{"formula": "GdRuO4", "sg": "Pca21, no. 29", "xc": "HSE06 hybrid DFT", "mean altermagnetic splitting in HSE06 [eV]": 0.027}
{"formula": "MnFeO(PO4)", "sg": "C2/c, no. 15", "xc": "a test of r²SCAN+U's magnetic order (no splitting calculated)", "mean altermagnetic splitting in HSE06 [eV]": 0.000}
{"formula": "CrAsO4", "sg": "I41md, no. 109", "xc": "a test of r²SCAN+U's magnetic order (no splitting calculated)", "mean altermagnetic splitting in HSE06 [eV]": 0.000}
{"formula": "Sr3BiMnFeSb2O12", "sg": "Cc, no. 9", "xc": "HSE06 hybrid DFT", "mean altermagnetic splitting in HSE06 [eV]": 0.066}
{"formula": "CoO", "sg": "P42/mnm", "xc": "a test of r²SCAN+U's magnetic order (no splitting calculated)", "remark": "not an altermagnet", "mean altermagnetic splitting in HSE06 [eV]": 0.000}
{"formula": "CuZnO2", "sg": "Pna21, no. 33", "xc": "a test of r²SCAN+U's magnetic order (no splitting calculated)", "remark": "not an altermagnet", "mean altermagnetic splitting in HSE06 [eV]": 0.000}
{"formula": "Gd2Mo3O12", "sg": "C2/c", "xc": "a test of r²SCAN's magnetic order (no splitting calculated)", "remark": "not an altermagnet, but too close in energy to one to be ranked", "mean altermagnetic splitting in HSE06 [eV]": 0.000}
{"formula": "CrTiO3", "sg": "R3c", "xc": "a test of r²SCAN+U's magnetic order (no splitting calculated)", "remark": "not an altermagnet", "mean altermagnetic splitting in HSE06 [eV]": 0.000}
{"formula": "CaYMn2O6", "sg": "Pmc21, no. 26", "xc": "a test of r²SCAN's magnetic order (no splitting calculated)", "remark": "not an altermagnet", "mean altermagnetic splitting in HSE06 [eV]": 0.000}
{"formula": "ε-FeO(OH)", "xc": "a study of an altermagnet's splitting in HSE06 (with r²SCAN+U's k-mesh correction)", "remark": "from a coarse k-mesh", "mean altermagnetic splitting in HSE06 [eV]": 0.096}
{"formula": "Ba2Sr2MnFeTaWO12", "sg": "R3, no. 146", "xc": "a test of r²SCAN's magnetic order (no splitting calculated)", "remark": "not an altermagnet", "mean altermagnetic splitting in HSE06 [eV]": 0.000}
{"formula": "FeTiO3F", "sg": "Pc, no. 7", "xc": "a test of r²SCAN+U's magnetic order (no splitting calculated)", "remark": "not an altermagnet", "mean altermagnetic splitting in HSE06 [eV]": 0.000}